First-principles data

* isolated O atom on unsupported monolayer WSe$_{2}$ (1H phase) with one upper-surface Se vacancy, at the TS for diffusion through the layer: r²SCAN+rVV10 (remark: the highest hop lies on one face, not in the crossing) harmonic wavenumber of the guest with the sheet held still (highest mode) 679 cm-1, harmonic wavenumber of the guest with the sheet held still (3rd highest mode, negative if imaginary) -134 cm-1
* system of one S atom and a single unsupported 1H-WSe$_{2}$ sheet without defects, atom at the site where it lands: r²SCAN+rVV10 (remark: within the noise) harmonic wavenumber of the guest with the sheet held still (2nd highest mode) 92 cm-1, harmonic wavenumber of the guest with the sheet held still (3rd highest mode) 86 cm-1